DFT results

low-cristobalite SiO2(101) (single-silanol coverage: 4.9 nm⁻²), band of the Si-O stretch of OH bonded to Si (mixed with the motion of the slab's own bonds; bend of OH bonded to Si; the higher in wavenumber of 2 such; one mode per cell) at the reacting site before the step O-MoCl4* + H2O → O-MoCl3(OH)* + HCl (earlier: MoCl5 binds at O-H and loses Cl as HCl), cell covering 1.6 square nanometres | r2SCAN+rVV10 (remark: such values missed their lab check in r2SCAN+rVV10) | harmonic wavenumber: 966 cm-1
(2×2)-O_hcp/Ru(0001) at θ_O = 0.25, C atom (bonded to H and 2 O) of intact adsorbed HCOOH, surface coverage 0.99 nm⁻² | RPBE ΔSCF on r2SCAN+rVV10 geometries | core-level C 1s binding energy (from the Fermi level, calibrated to one measured line): 287.28 eV
anatase (titanium dioxide), H_i-H_i, q = +2 | r2SCAN meta-GGA | Bader charge of O (mean over 2 atoms 4.3 Å from the defect's centre): -1.15 e | Bader charge of O (mean over 2 atoms 5.6 Å from the defect's centre): -1.14 e
substitutional N at the O site in low-density amorphous InGaZnO4 (ρ = 5.53 g/cm³), in place of an O atom that was bonded to Zn at 1.84 and 1.87 Å and In at 2.11 Å, Fermi level at the bottom of the conduction band, with 1/2 N2 and 1/2 O2 as references | r2SCAN meta-GGA (remark: a learned potential made the glass; not checked against measurements, and a related check on crystals missed; one site in one model; may include the glass's own relaxation) | formation energy (charge +1): 4.94 eV | formation energy (charge -1): 3.96 eV
one Li atom on free-standing pristine graphene | HSE06+rVV10 on r2SCAN+rVV10 geometries (remark: not checked against measurements) | barrier to pass through the sheet from where it lands: 7.54 eV
AbA-CaC-AbA-BaB stacking polytype of 4-layer WSe2, atomic planes listed from the bottom, A/B/C for anions and a/b/c for cations | rev-vdW-DF2 (remark: not checked against measurements) | mean electrostatic potential at layer 2's atoms minus layer 1's (from the bottom): 60.8 mV | mean electrostatic potential at layer 3's atoms minus layer 2's (from the bottom): -51.4 mV | mean electrostatic potential at layer 4's atoms minus layer 3's (from the bottom): -10.7 mV
magnesium-doped ZrO2 in the polar Pca2_1 phase, Mg on 3.12% of cation sites with compensating V_O on 1.56% of O sites, (111) film under -3% biaxial strain, one quasirandom Zr31MgO63 supercell, lowest of the unconstrained polarization-reversal paths found, 32 f.u. reversed | r2SCAN+rVV10 | volume per cation site (at the transition state): 32.82 Å³ | computed band gap (at the transition state): 4.06 eV
solid Fe(tBu-amd)2, molecular crystal, space group Aea2, 2 formula units per primitive cell | rev-vdW-DF2 (remark: this method missed its lab check on differences between like compounds; probably too high, as the crystal has no thermal expansion or disorder; a very soft mode may overstate the entropy and pressure) | sublimation entropy at 298 K and 1 bar: 289 J/(mol K)
calcium-doped tetragonal Hf0.5Zr0.5O2 (space group P42/nmc) with Ca on 3.12% of its cation sites and compensating vacancies on 1.56% of its O sites, epitaxially strained to the (111) plane of the polar phase at +2% biaxial strain, in its own lowest-energy orientation, single Zr16Hf15CaO63 SQS | DFT-LDA (remark: not checked against measurements; the tetragonal cell is distorted, and is tetragonal only on average) | mean optical permittivity: 5.27
monoclinic hafnium oxide, S_O, charge +3, spin 1/2, on the O site with 3 Hf at a mean 2.08 Å, about C1 symmetry, nucleus: Hf with 6 O at 2.01 to 2.29 Å and 1 S at 2.49 Å, 2.49 Å from the atom with the most spin | r2SCAN on HSE06 geometries (remark: this charge is never the stable one) | net spin on the atom (in its Voronoi cell): -0.002 electrons
Ni in place of one Cu atom 4.1 Å below the Cu(111) surface | RPBE on rescaled rev-vdW-DF2 geometries (remark: the same calculation in rev-vdW-DF2 missed its lab check on pure metals) | substitution energy (Ni taken from ferromagnetic solid Ni, Cu returned to solid Cu): -0.04 eV
amorphous Si3N4 with 4.3 NH2 and 4.3 NH per nm², reaction N-H* + HfI4 → N-HfI3* + HI, 1.16 nm² cell | HSE06-D3(BJ)//r2SCAN+rVV10 (remark: r2SCAN+rVV10 missed its lab check on barriers; includes a surface proton's move; its edge-sharing tetrahedra may be unusually reactive; one patch of a glass that a learned potential made; the slab has a lower form) | activation barrier (from the adsorbed state): 1.09 eV
pristine C54 TiSi2(001), C atom (bonded to 2 C and F, and to Si of the surface) of intact adsorbed hexafluorobutadiene, surface coverage 0.64 nm⁻² | r2SCAN on r2SCAN+rVV10 geometries (remark: the thin slab distorts; the surface is metastable, as it has a lower form; at best metastable, as a reacted form is lower) | Bader charge of C (ground state): -0.10 e | Bader charge of C (with the core hole, counting its charge): -0.89 e | adsorbate's gain of Bader electrons with the core hole (which overstates the charge transfer): 1.02
gas-phase dissociative ionization e⁻ + InMe(NMe2)2 → InMe(NMe2)⁺ + NMe2 + 2 e⁻ | B2GP-PLYP-D3(BJ)//ωB97X-D3(BJ) (remark: not checked against measurements) | thermochemical threshold energy at 0 K: 8.56 eV
bare Mo(110), C atom (in C2H6N; bonded to 3 H and N; one of 2 alike) of the adsorbed product of the step SiMe3(NMe2) → SiMe3* + NMe2*, coverage 0.89 per nm² | r2SCAN on r2SCAN+rVV10 geometries (remark: the product may have lower forms) | Bader charge of C (ground state): 0.34 e | Bader charge of C (with the core hole, counting its charge): -0.78 e | adsorbate's gain of Bader electrons with the core hole (which overstates the charge transfer): 0.54 | range of the initial-state C 1s shifts over the like atoms (highest less lowest): 0.09 eV
nickel monosilicide (Pnma), freestanding (100) thin film (t = 0.77 nm), 12 atomic layers, Si termination top and bottom, bulk-truncated d12(Si–Ni) = 0.87 Å | PBEsol on rescaled r2SCAN geometries (remark: not checked against measurements) | excess energy over the bulk crystal (0 K): 0.467 eV/atom | excess energy per nominal surface area (0 K): 2.42 J/m²
strained Si(001)-2x1:H (−1.5% in-plane, negative for compression), reaction H* + H* → H2(g) (recombinative desorption) with one atom from each of two neighbouring top atoms that aren't dimerised (SiH-H and SiH-H), cell cross-section 2.29 nm² parallel to the surface | transition-state theory on rev-vdW-DF2//r2SCAN+rVV10 (remark: r2SCAN+rVV10 missed its lab check on barriers; a lower path may exist) | log10 of the rate constant of crossing the barrier in s⁻¹ (400 °C): -5.3 | log10 of the rate constant of crossing the barrier in s⁻¹ (600 °C): -1.0 | log10 of the rate constant of crossing the barrier in s⁻¹ (800 °C): 1.7 | log10 of the rate constant of crossing the barrier in s⁻¹ (1000 °C): 3.6
[Ni(H2O)6]²⁺ + C6H4NO2⁻ = [Ni(C6H4NO2)(H2O)4]⁺ + 2 H2O (aqueous), ligand, in any protonation state: picolinate | LC-ωPBE-D3(BJ)/SMD//B3LYP-D4 with no outer waters (remark: the same calculation in ωB97M-V/SMD missed its lab check; the method's mean absolute error on like measurements is 8.8 log units) | log10 of the binding constant at 25 °C: 15.1
amorphous In-Ga-Zn oxide (In:Ga:Zn = 1:1:2), O atom (bonded to 1 In, 1 Ga and 1 Zn at 1.78 to 2.10 Å), defect-free, quenched sample 5 | LAK on r2SCAN geometries (remark: such values missed their lab check; a learned potential made the glass; the sign means little, as η is near 1) | quadrupole coupling C_Q of ¹⁷O: 3.93 MHz
amorphous In-Ga-O with In:Ga = 3:1, 12 O atoms (those within 4 Å of the defect) at an O vacancy (charge 0; the missing O was bonded to 3 In and 1 Ga; nearest metals Ga at 1.6 Å, In at 1.9 Å, In at 2.4 Å, In at 2.5 Å and In at 3.7 Å) | r2SCAN meta-GGA (remark: not checked against measurements; a learned potential made the glass) | mean initial-state O 1s binding-energy shift (relative to the same atoms without the defect): 0.05 eV
LaRu4Sb12 (Im-3), at the r2SCAN equilibrium geometry | r2SCAN + SOC + Boltzmann transport with a constant mean free path (remark: not checked against measurements) | transverse orbital magnetoresistance Δρ/ρ (averaged over three axes, with field times mean free path at 100 T nm): 2.1 % | transverse orbital magnetoresistance Δρ/ρ (averaged over three axes, with field times mean free path at 1000 T nm): 66 % | longitudinal orbital magnetoresistance Δρ/ρ (averaged over three axes, with field times mean free path at 100 T nm): 1.4 % | longitudinal orbital magnetoresistance Δρ/ρ (averaged over three axes, with field times mean free path at 1000 T nm): 27 %
the gas-phase dissociative ionization e⁻ + ZnMe(nBu) → ZnMe + nBu⁺ (rearranged) + 2 e⁻ | CCSD(T)//ωB97X-D3(BJ) (remark: not checked against measurements) | thermochemical threshold energy at 0 K: 10.22 eV
rutile TiO2 with 2 Ga_Ti and 1 V_O per 8-f.u. cell, coherent (110) epitaxy on RuO2, most stable of the configurations tested, P1, ideal rutile setting with a ≤ b | r2SCAN+rVV10 (remark: not checked against measurements; for one orientation of the dopants; the cell is polar, so this may be a frozen ferroelectric's response; undoped rutile TiO2 comes out much too soft; includes local shifts around the defects) | ionic polarization from formal charges: 17.2 μC/cm²
4H-silicon carbide, pair made of a vanadium-for-Si substitution and a C self-interstitial, 4H polytype, charge state -1, C_3v symmetry | PBEsol at r2SCAN's lattice | bond length C-C (at the defect): 1.386 Å
unsupported 5-cation-layer ZrO2 (101) slab cleaved from the tetragonal P42/nmc phase, top and bottom surfaces each with 4 H2O added per 45 Å², Miller indices of the 3.6 × 3.6 × 5.2 Å cell | LDA on r2SCAN+rVV10 geometries (remark: not checked against measurements) | energy relative to the bulk monoclinic (P21/c) phase and free H2O at 0 K: -129.9 meV per cation | energy of the crystal that it was cut from relative to the bulk monoclinic (P21/c) phase: 54.7 meV per cation
gas-phase reaction Ti(CH2Ph)(NMe2)3 → Ti(NMe2)3 + CH2Ph | r2SCAN-D4//PBE0-D3(BJ) | bond dissociation enthalpy at 298 K: 234.3 kJ/mol
gaseous InCl2(Me-amd)⁻, doublet, anion of: dichloro(N,N'-dimethylacetamidinato)indium | ωB97X-D3(BJ) | highest Hirshfeld spin population on one Cl atom: 0.12 | Hirshfeld spin population on the N,N'-dimethylacetamidinato ligand: 0.13
the reaction Al(iPr-amd)Cl* → AlCl* + iPr-amd* on Al/Ni-terminated NiAl(110), iPr-amd: N,N'-diisopropylacetamidinate | harmonic transition-state theory on r2SCAN+rVV10//rev-vdW-DF2 (remark: the same calculation in rev-vdW-DF2 missed its lab check on barriers; the saddle has no imaginary mode on a rigid slab; DFT didn't follow the whole path) | log10 of the forward rate constant in s⁻¹ (200 °C): 1.1 | log10 of the forward rate constant in s⁻¹ (300 °C): 2.8 | log10 of the forward rate constant in s⁻¹ (400 °C): 4.0 | log10 of the backward rate constant in s⁻¹ (300 °C, per site at unit coverages): 8.3
amorphous Ga2O3, Ga atom (bonded to 5 O; 3.77 Å from the defect) at an O vacancy holding one H (charge -1; as H on metal; the missing O was bonded to 3 Ga; nearest metals Ga at 1.3 Å, Ga at 1.8 Å, Ga at 2.5 Å, Ga at 3.0 Å and Ga at 3.1 Å) | r2SCAN meta-GGA (remark: such values missed their lab check; a learned potential made the glass; metals trap two of the electrons, and in HSE06 such forms are almost never as stable as charge +1) | quadrupole coupling C_Q of ⁷¹Ga: -14.9 MHz | field-gradient asymmetry η: 0.78
Mg-doped wurtzite GaN with 18.8% cation substitution and compensating N vacancies on 6.25% of N sites, cell and ions relaxed to zero stress, single Ga39Mg9N45 SQS cell | DFT (PBEsol) (remark: the same calculation in r2SCAN+rVV10 missed its lab check) | optical permittivity perpendicular to c: 6.51 | optical permittivity along c: 6.66
AlN(0001), with NH2 on three in four of the top Al atoms and NH3 on the rest, band of the Al-N stretch of NH3 bonded to Al (mixed with the motion of the slab's own bonds; wag of NH2 bonded to Al; 4 modes per cell), 1.0 nm² cell | rev-vdW-DF2 (remark: the slab has an unscreened polarization field) | harmonic wavenumber (intensity-weighted mean): 570 cm-1
rhombohedral BaTiO3 (R3m), interstitial Cl | DD-RSH-CAM (remark: this charge state isn't settled) | distance from the Cl atom to its nearest neighbour, O (charge +5): 1.63 Å